First-principles data

PBEsol on HSE06 geometries predicts that the S_N–Ge_Al complex in AlN (charge -1, spin 1/2, about Cs symmetry, nucleus: Al with 4 N at 1.86 to 1.91 Å, 3.18 Å from the atom with the most spin, mean of 2 alike) has a ²⁷Al quadrupolar coupling constant of -3.15 MHz and a Voronoi atomic spin population ρ of 0.007 electrons.